compound	space group	case	method	remark	result
Ni3Sn	P63/mmc	geometry optimized at the r²SCAN level	r²SCAN	-	ρ₀λ product along a (constant mean free path approximation) 19.5 ×10⁻¹⁶ Ω m²; ρ₀λ product along c (constant mean free path approximation) 7.46 ×10⁻¹⁶ Ω m²; resistivity × mean free path (constant MFP, based on direction-averaged conductivity) 12.7 ×10⁻¹⁶ Ω m²
an extra H atom in amorphous Ti42Si8N50	-	in one cell, at the highest saddle of the easiest endless path, with nearby atoms Ti 1.84, Ti 2.00, Ti 2.14 Å away, without zero-point energy	RPBE on rescaled r2SCAN geometries	not checked against measurements; for H in metallic glasses such barriers are mostly above the measured ones; a learned potential made the glass	activation energy for permeation per atom relative to H2 gas 1.42 eV; activation energy of the diffusion coefficient 1.93 eV
reaction Mo(C6H6)(CO)3* + O* → Mo(cyclo[CCHCHCHCHCH])(CO)3* + OH* on Mo(110)	-	-	RPBE//rev-vdW-DF2	this method puts whole depositions too far uphill	Δ_rE for separately adsorbed species 1.08 eV
aqueous cleavage of the B-O bond of B(OH)2-OPO(OH)2 (a cluster model of borophosphosilicate glass) by OH⁻	-	associative attack at 1 molar etchant, with 3 more water molecules included explicitly	ωB97M-V/C-PCM//B3LYP-D4	this method missed its lab check	Gibbs energy change ΔG for forming the prereaction complex from the separated reactants at 25 °C -91.0 kJ/mol; Gibbs energy of activation Δ‡G for TS1 measured from the isolated reactants (formation of the B-O bond, 25 °C) -65.4 kJ/mol; ΔG of the first intermediate (adduct) vs. separated reactants at 25 °C -71.8 kJ/mol; relative Gibbs energy of the adduct INT2 (25 °C, separated reactants as zero) -83.9 kJ/mol; Gibbs free energy of TS3 (B-O bond cleavage) relative to the separated reactants at 25 °C -65.8 kJ/mol; relative free energy of the product complex (PC) at 25 °C, with the sum of the isolated reactants set to zero -102.8 kJ/mol
tetragonal rutile SnO2	-	chlorine–vacancy pair moving on the oxygen sublattice, path: the lowest for long-range travel, charge +3	r²SCAN	a rival form or path lies close; not checked against measurements	lowest eigenvalue of the saddle-point elastic dipole tensor relative to the orientation-averaged ground state (positive for lattice expansion) -17.8 eV; intermediate principal value of the saddle-point elastic dipole tensor relative to the orientation-averaged ground state (positive = expansive) 4.3 eV; largest eigenvalue of ΔP_ij = P_ij(saddle) − ⟨P_ij(ground state)⟩ averaged over orientations (positive for lattice expansion) 17.1 eV
isolated neutral Cu–Lu atom pair	-	lowest electronic state found, relative to the separated-atom limit	scalar-relativistic r2SCAN	not checked against measurements	interaction energy ΔE_int at 1.4 Å 19.12 eV; interaction energy ΔE_int at 1.5 Å 11.57 eV; interaction energy ΔE_int at 1.6 Å 6.788 eV; interaction energy ΔE_int at 1.8 Å 1.715 eV; interaction energy ΔE_int at 2 Å -0.713 eV; interaction energy ΔE_int at 2.2 Å -1.858 eV
3R-MoS2	-	Fe_Mo defect	HSE06	a charge may not be stable; this method missed its lab check	lowest stable charge state -3 e
wurtzite GaN with 8.33% Gd on the cation sublattice	-	(0001) film, in-plane biaxial strain +2%, a single quasi-random Ga44Gd4N48 configuration	r2SCAN+rVV10	not checked against measurements	low-frequency dielectric constant for E ⊥ c, clamped cell 10.87; clamped static relative permittivity along the c axis 12.07